Simulation summary

compound, symmetry, system, method, remark, result
4H-SiC, -, "P–F defect pair (P_Si–F_i), charge-state-specific ground-state geometry", HSE, not checked against measurements, "hydrostatic strain-induced shift in formation energy for charge state q = 0 at ΔV/V = -1.5% 133 meV; hydrostatic strain-induced shift in formation energy for charge state q = 0 at ΔV/V = +1.5% -128 meV; strain-induced shift in formation energy under -2% in-plane biaxial strain on (001), charge state q = 0 288 meV; strain-induced shift in formation energy under +2% in-plane biaxial strain on (001), charge state q = 0 -289 meV; change in defect formation energy at -1% strain under uniaxial stress along [100] for charge state 0, most favorable orientation 46 meV; change in defect formation energy at +1% strain under uniaxial stress along [100] for charge state 0, most favorable orientation -61 meV"
NiAl, Pm-3m, "Al migration by the vacancy mechanism, self-diffusion, rich limits set by the pure elements or spontaneous vacancies, ignoring other compounds", optB86b-vdW on r2SCAN geometries, the same calculation in r2SCAN missed its lab check; an upper bound; diffusion in real samples may be far faster, diffusion activation energy at the equilibrium vacancy concentration under Ni-rich conditions 2.58 eV; diffusion activation energy at the equilibrium vacancy concentration under Al-rich conditions 3.65 eV
gaseous Ni(EtCp)2, -, 10 Pa in a N2 background of 100 Pa, unimolecular rate theory on ωB97M-V//PBE0-D3(BJ), this method missed its lab check on main-group rates, "log10 of an upper bound on the total one-step unimolecular decomposition rate in s⁻¹ at 100 °C -19.9; log10 of an upper bound on the total one-step unimolecular decomposition rate in s⁻¹ at 200 °C -12.8; log10 of an upper bound on the total one-step unimolecular decomposition rate in s⁻¹ at 300 °C -8.1; log10 of an upper bound on the total one-step unimolecular decomposition rate in s⁻¹ at 400 °C -4.6; T(k_tot,upper = 0.01 s⁻¹) for one-step unimolecular decomposition 490 °C"
2×1-reconstructed clean Si(001) surface at +1.5% biaxial in-plane strain, -, "reaction P (second layer) + Si (top layer) → P (top layer) + Si (second layer) (direct exchange between the top two layers; the two bonded atoms swap places directly, with no adatom or vacancy to help), 2.44 nm² supercell", r2SCAN+rVV10, not checked against measurements; a bare dimer is flat rather than buckled in some state; a higher saddle may lie on the way; its electronic state is in doubt; on this stretched face a flat dimer may be lower, "activation energy 1.47 eV; reverse activation energy 2.22 eV; overall reaction barrier, maximum energy rise from any state to a subsequent state 1.47 eV"
splitting of CHCHCH* into co-products C2H2* and CH* on the (110) face of molybdenum, -, -, rev-vdW-DF2, -, "TS bond distance of the cleaving C–C bond 1.84 Å; absolute value of the transition-state imaginary frequency, frozen slab 352 1/cm; q_Bader(ads) at the TS -1.72 e; change in forward activation energy on including zero-point energy -0.02 eV"
antiparallel HfSe2/ZrSe2 heterobilayer (HfSe2 on top) sliding from AbC AcB to AbC BaC stacking, -, "stacking listed bottom to top, anions in uppercase, layers strained to a common in-plane lattice constant", optB86b-vdW, not checked against measurements, lattice constant a 3.745 Å; change in the electrostatic potential step (top vacuum minus bottom vacuum) -168.6 mV; 2D ferroelectric polarization (half the magnitude of the out-of-plane dipole change per area on switching) 0.747 pC/m
Al4Ca, I4/mmm, r2SCAN lattice parameters and atomic positions, PBEsol + Boltzmann transport with a constant mean free path, not checked against measurements, three-axis average of the transverse orbital MR at a field-mean free path product of 100 T nm 4.1 %; three-axis average of the transverse orbital MR at a field-mean free path product of 1000 T nm 90 %; orbital Δρ∥/ρ0 averaged over three axes at Bℓ = 100 T·nm 2.3 %; orbital Δρ∥/ρ0 averaged over three axes at Bℓ = 1000 T·nm 30 %
wurtzite AlN, P63mc, "O on N's site next to Si on Al's site, in its lowest form at each charge", HSE, a charge isn't stable at this strain; not checked against measurements, "ΔEf (q = -1, EF = E_VBM) at a hydrostatic volume change ΔV/V0 = +1.5% -65 meV; E_form(ε_biax = +2%) − E_form(ε_biax = 0), (001) plane, q = -1, EF = EV -274 meV; strain-induced shift in formation energy for the lowest-energy defect orientation, uniaxial stress along [100], +1% strain, q = -1, EF = E_VBM -68 meV"